Calculated properties

[r²SCAN] tetragonal Ti2PdNi3Al2 (P-4m2): enthalpy of formation = -0.65 eV atom⁻¹